LaMo6Te8 (space group R-3) | r2SCAN+rVV10 | occupied Te 5s band centre relative to E_F: -11.60 eV | 5p-projected electron count per Te site in the occupied bands: 4.3 | occupied Te 5p band centre relative to E_F: -3.24 eV
Zr2As2TeSe (space group Imm2) | r²SCAN | occupied Te 5s band centre relative to E_F: -11.21 eV | 5p-projected electron count per Te site in the occupied bands: 4.2 | occupied Te 5p band centre relative to E_F: -2.87 eV | 4p-projected electron count per Se site in the occupied bands: 4.5 | occupied Se 4p band centre relative to E_F: -2.80 eV
AgBiMgTe3 (space group P21/m) | r2SCAN+rVV10 | occupied Te 5s band centre relative to E_F: -11.43 eV | 5p-projected electron count per Te site in the occupied bands: 4.7 | occupied Te 5p band centre relative to E_F: -2.96 eV
EuMn2As2 (space group P-3m1) | r²SCAN | occupied As 4s band centre relative to E_F: -11.46 eV | 4p-projected electron count per As site in the occupied bands: 4.2 | occupied As 4p band centre relative to E_F: -3.36 eV
LaCrMnC2 (space group I-4m2) | r²SCAN | occupied Mn 3d band centre relative to E_F: -2.84 eV | 2p-projected electron count per C site in the occupied bands: 3.3 | occupied C 2p band centre relative to E_F: -3.58 eV
CuSn4S8 (space group F-43m) | r²SCAN | occupied S 3p band centre relative to E_F: -4.08 eV
CsNpI6 (space group R-3m) | r2SCAN+U | occupied I 5p band centre relative to E_F: -1.31 eV
GaCr2Se4 (space group Fd-3m) | r²SCAN | occupied Se 4p band centre relative to E_F: -4.05 eV